DFT results

Crystal, Case, Theory, Remark, Co 2p3/2 binding energy shift relative to the substrate peak [eV]
bare Co(0001), "surface Co atom (bonded to H and 9 Co, and to C of the adsorbate; 0.1 Å above the adsorbate-free surface's top heavy atom) beside reacted RuCp2 (split into C10H9Ru (on Co) and H (on Co)), coverage 1.19 per nm²", RPBE ΔSCF on r²SCAN+rVV10 geometries, "its lab check passed, but had no case like this; other products may be lower; about the mean of a spin-split line", -0.21